| crystal | space group | theory | remark | result |
|---|---|---|---|---|
| cubic HfCa<sub>6</sub>O<sub>8</sub> | Fm-3m, cubic | r²SCAN+D3(BJ) | - | volume per atom 14.2 Å³/atom |
| rhombohedral Pb<sub>8</sub>SSe<sub>3</sub>Te<sub>4</sub> | R-3m, rhombohedral | DFT-r2SCAN | - | volume per atom 31.7 Å³/atom |
| Pd5Pb | C2/m | HISS | without LO-TO splitting | highest Γ-point phonon frequency 203 1/cm |
| rhombohedral RhKSe<sub>2</sub> | R-3m, rhombohedral | DFT-HSE06 | without LO-TO splitting | highest Γ-point phonon frequency 248 1/cm |